Simulation summary

Compound & Case & Theory & Remark & d_Si-F [angstrom] & Shortest Si–Si bond length [angstrom] & d$_{max}$(Si–Si) [angstrom] & Distance from surface Si to the bonded C atom of the adsorbate [angstrom] \\
\hline
fluorine-passivated Si(100)-2×1 surface with a single F on every dimer atom & surface Si atom (bonded to F and 2 Si, and to C of the adsorbate; 1.4 Å below the adsorbate-free surface's top heavy atom; one of 2 alike) beside reacted C2H4 (inserted into a surface Si-Si bond), coverage 0.85 per nm² & r2SCAN+rVV10 & other products may be lower & 1.62 & 2.35 & 2.36 & 1.88 \\